PBEsol on rescaled r2SCAN geometries run on AuAl2 (Fm-3m), free-standing 1.49 nm thick (110) film, 7 atomic layers (remark: this method missed its lab check on elements' work functions) finished: work function = 4.64 eV